Computed values

Task: estimate the r²SCAN+SOC result for C10H8O4 (C2/c).
Answer: r2SCAN gap with the coupling 4.58 eV

Q: What does r²SCAN+SOC give for CuZn₂AlS₄ (I4̄2m)?
A: The r2SCAN gap with the coupling is 2.19 eV.

Task: estimate the r²SCAN+SOC result for BaLaO2Cl (P4mm).
Answer: r2SCAN gap with the coupling 3.66 eV

Task: estimate the r²SCAN+SOC result for Ba2RuOF6 (Cc).
Answer: r2SCAN gap with the coupling 0.15 eV